anatase (TiO2), Ag incorporated on the Ti sublattice / HSE06 hybrid DFT (remark: less sure for a partly filled d or f shell; a charge may not be stable; the host's gap is unsure) / (+2/+3) charge transition level above the VBM 0.00 eV / (+2/+3) charge transition level below the CBM 3.68 eV
α-Al2O3 (R-3c), Br on O's site, net spin 0 μB at charge +5 and 1 μB at charge +4 / HISS (remark: it has rearranged away from the named sites; one charge is never the lowest (negative U); an unsure charge correction) / configuration-coordinate difference ΔQ between the q = +5 and q = +4 equilibrium geometries 3.03 amu^½ Å / ΔR_max between charge states +5 and +4 0.28 Å
gaseous WH2F, name: fluorodihydridotungsten / ωB97X-D3(BJ) / stockholder (Hirshfeld) charge on W 0.46 e / Hirshfeld charge per H atom -0.12 e / stockholder (Hirshfeld) charge on F -0.23 e / Hirshfeld atomic spin population of tungsten 2.86 / per-atom H Hirshfeld spin population 0.03 / Hirshfeld atomic spin population of fluorine 0.08
aqueous Al–O cleavage intermediate of AlF2(H2O)-OAl(OH)2(H2O) (cluster model for Al2O3) with F⁻ as the attacking species, 3 further explicit waters, etchant at 1 mol/L, a path on which the metal first binds the new group; at this point: with the bond whole and a new group other than water on the metal / ωB97M-V/SMD//B3LYP-D4 / Wiberg bond index of the Al–O bond to the leaving group 0.34 / IAO charge on the central Al atom 1.51 e / IAO partial charge of the leaving oxygen atom -0.89 e
CCCHCHCC(a) → CCHCHCC(a) + C(a), NiAl(110), Al/Ni termination / optB88-vdW//rev-vdW-DF2 (remark: not checked against measurements) / reaction energy with each species adsorbed separately 0.48 eV
a 2-atom Ir cluster on monolayer 1T-PtSe2 / r2SCAN+rVV10 (remark: this method missed its lab check; reactions weren't searched for, so a lower one may exist) / energy of the configuration with broken surface bonds relative to the lowest-energy intact one -1.83 eV
AlFI_ad → AlF_ad + I_ad on Al-terminated γ-TiAl (110) / rev-vdW-DF2 (remark: this method puts whole depositions too far uphill) / reaction energy with each species adsorbed separately 0.27 eV
shorted FeCAP made of (111)-oriented Pca21 ZrO2 and (0001)-oriented, tungsten-terminated WN electrodes, sharp-interface monodomain model, 6 cation planes, WN (NiAs prototype) strained to the film's in-plane cell, cubic fluorite reference for P / RPBE on r2SCAN+rVV10 geometries (remark: not checked against measurements) / out-of-plane E-field in the film (negative if depolarizing) 3.7 MV/cm
Si-terminated HfSi(210) slab with SiBr2CH3 adsorbed (bulk axes b < c < a) / rev-vdW-DF2 (remark: this method missed its lab check) / formation energy relative to CH4(g), SiH4(g), HBr(g) and H2(g) -3.39 eV
gaseous [(LiCl)2]⁺, doublet, cation of: lithium chloride dimer / ωB97X-D3(BJ) / harmonic frequency ω_1 (of 6 modes, lowest first) 52 1/cm / harmonic frequency ω_2 (of 6 modes, lowest first) 264 1/cm / harmonic frequency ω_3 (of 6 modes, lowest first) 267 1/cm / harmonic frequency ω_4 (of 6 modes, lowest first) 268 1/cm / harmonic frequency ω_5 (of 6 modes, lowest first) 409 1/cm / harmonic frequency ω_6 (of 6 modes, lowest first) 426 1/cm
gas-phase reaction TaCl5(OH2) → TaCl5 + H2O / PBE0-D3(BJ) (remark: not checked against measurements) / reaction enthalpy for bond cleavage at 298 K 66.0 kJ/mol / ΔrS(298 K, 1 bar) 129 J/(mol K)
AlN (P6_3mc), wurtzite-type, uniaxial tension along [2-1-10] superimposed on a constant 8 GPa hydrostatic pressure, other stresses relaxed, stress and strain excluding the hydrostatic preload / RPBE (remark: not checked against measurements) / ideal tensile strength σ_ideal at the first Cauchy stress maximum 30.3 GPa / critical engineering strain εc at peak tensile stress 15 %
gas-phase dissociation InH2(NMe2)⁻ → InH2 + NMe2⁻ / ωB97M-V//ωB97X-D3(BJ) (remark: not checked against measurements) / 0 K dissociation energy 2.66 eV
amorphous In-Ga oxide (In:Ga = 1:2), Ga atom (bonded to 5 O; 3.84 Å from the defect) at an O vacancy (charge 0; the missing O was bonded to 1 In and 2 Ga; nearest metals Ga at 1.6 Å, Ga at 1.7 Å, In at 2.2 Å, In at 3.3 Å and Ga at 3.5 Å) / LAK on r2SCAN geometries (remark: such values missed their lab check; a learned potential made the glass) / NQCC C_Q for Ga-71 18.4 MHz
reaction Ti(CH3)2Cp2* → Ti(cyclo[CCHCHCHCH])(CH3)2(Cp)* + H* on Al-terminated Al3Ti(110) / rev-vdW-DF2 (remark: this method missed its lab check; it probably has a faster way to split) / activation energy from the adsorbed reactant 1.19 eV / apparent activation barrier, referenced to the gas-phase reactant 0.54 eV
amorphous In-Ga mixed oxide with a molar In-to-Ga ratio of 2:1, O atom (bonded to 5 In; 2.99 Å from the defect) at interstitial H (charge +1; as a hydroxyl; nearest metals In at 2.4 Å, In at 2.6 Å, In at 2.7 Å, In at 2.7 Å and Ga at 2.9 Å) / HSE06 on r2SCAN geometries (remark: such values missed their lab check; a learned potential made the glass) / NQCC C_Q for ¹⁷O -2.29 MHz